DFT results

When the (312) surface of Cu4AlS5 (I-4) is calculated with r²SCAN, the surface energy is 0.62 J/m².
We ran r²SCAN on the (010) monoclinic CsHgAlTe3 surface (#14) and found that its surface energy is 0.08 J/m².
We ran r²SCAN on the (112) surface of tetragonal strontium molybdate(VI) and found that its surface energy is 0.60 J/m².
We ran r²SCAN+U on the (01-12) 9R-barium manganese trioxide surface and found that its surface energy is 1.08 J/m².
We ran r²SCAN on the (111) orthorhombic V3N surface (#36) and found that its surface energy is 2.29 J/m².
When the (210) orthorhombic MnNiAs surface (#62) is calculated with r²SCAN, the surface energy is 0.91 J/m².
When the (10-11) surface of RuSi3 (P63/mmc) is calculated with r²SCAN (remark: perhaps lowered by a distortion), the surface energy is 0.03 J/m².
We ran r²SCAN+rVV10 on the (310) cubic ordered Hg0.25Cd0.75S surface (#215) (remark: perhaps lowered by a distortion) and found that its surface energy is 0.59 J/m².
We ran r²SCAN on the (100) monoclinic Cr3MnB8 surface (#6) and found that its surface energy is 2.52 J/m².
When the (021) orthorhombic Re6OsIr surface (#25) is calculated with r²SCAN, the surface energy is 3.24 J/m².
We ran r²SCAN+rVV10 on the (118) surface of ZnBe4Te5 (I-4m2) and found that its surface energy is 0.67 J/m².
We ran r²SCAN+rVV10 on the (001) orthorhombic Sr2CdSb2 surface (#36) (remark: may be polar) and found that its surface energy is 0.68 J/m².
When the (0001) trigonal Ti2NbTe6 surface (#162) is calculated with r²SCAN+D4, the surface energy is 0.15 J/m².
We ran r²SCAN on the (105) tetragonal ZnSb2 surface (#141) and found that its surface energy is 0.47 J/m².
We ran r²SCAN+U on the (111) langbeinite-type Cs2Ni2Mo3O12 surface and found that its surface energy is 0.57 J/m².
We ran r²SCAN+rVV10 on the (01-14) trigonal HgGe4Te5 surface (#156) and found that its surface energy is 0.36 J/m².
When the (10-12) trigonal In2AlF9 surface (#150) is calculated with r²SCAN, the surface energy is 0.86 J/m².
We ran r²SCAN on the (001) orthorhombic CdSc2O4 surface (#63) and found that its surface energy is 1.21 J/m².
When the (0001) surface of Y3NiRh2 (P-3m1) (no spin) is calculated with r²SCAN, the surface energy is 1.31 J/m².
We ran r²SCAN on the (120) antiferroelectric lead(II) zirconate surface and found that its surface energy is 0.84 J/m².
We ran r²SCAN+U on the (011) monoclinic iron orthotantalate surface (#14) and found that its surface energy is 0.84 J/m².
When the (01-11) surface of GaSiCN (P3m1) is calculated with r²SCAN (remark: may be polar), the surface energy is 3.02 J/m².
We ran r²SCAN on the (212) tetragonal HfTa2Sb surface (#131) and found that its surface energy is 1.65 J/m².
When the (111) surface of Ca2Ta2O6F (Fd-3m) is calculated with r²SCAN+rVV10 (remark: perhaps lowered by a distortion), the surface energy is 1.01 J/m².